DFT results

With PET-OMat-S (machine-learned potential), we obtain for substitutional aluminum on the gallium site in CaScGa (P4/nmm) (1-in-8 replacement) a substitution energy E$_{sub}$ of 0.67 eV.
With SG4, we obtain for MgAg5Bi2Se8 (P-42m) (middle pair) a density of states N(E) averaged over approximately E$_F$ ± 0.4 eV of 0.549 states/eV per atom.
With DFT (r2SCAN), we obtain for HfNbMn$_2$ (P4/mmm) a volume of 14.8 Å3/atom.
Calculations on Ag2Ga2GeO6 (C2/m) with DFT-PBEsol yield a bulk modulus B of 121 GPa.
Calculations on MgCdAgCu (F222) with DFT-PBEsol (remark: doubtful: the cell and its end members may not have kept one structure) yield an energy relative to the composition-weighted average of MgAg$_2$Cu and MgCd$_2$Cu in their I4/mmm forms of -23.53 meV atom⁻¹.
With vdW-DF, we obtain for substitutional molybdenum on the magnesium site in antifluorite magnesium germanide (1-in-32 replacement) a net spin magnetization integrated over the cell of 0.000 μB and a highest spin moment of any atom of 0.000 μB.
Calculations on Sr$_5$Se$_4$Te (001) (I4/m) (t$_{film}$ = 6.3 Å) with hybrid DFT (HSE06) yield a specific surface energy of 0.32 J/m².
With PBEsol+DMFT, we obtain for substitutional vanadium on the molybdenum site in 2H-molybdenum diselenide (P6$_3$/mmc) (doped with 25% vanadium) a long-time d-shell moment in the paramagnet (maximum over sites) of 0.567 μB and a maximum short-time (τ = 0) d-shell moment of 1.859 μB.